Simulation summary

PBEsol (partly with r2SCAN force constants) + T-matrix and Boltzmann transport predicts that C_O in alpha-Ga2O3 (space group R-3c) (q = -1, S = 1/2, no electron-phonon scattering, defect density 1e20 cm⁻³, orientational average) (remark: the same calculation in r2SCAN missed its lab check on dopants that give free carriers; the defect's scattering is probably a little low; leaves out scattering by the defect's spin or reorientation; the change in the bonds probably reaches beyond the atoms calculated) has a lattice thermal conductivity at room temperature with defect scattering from force-constant changes only of 14.4 W/(m·K).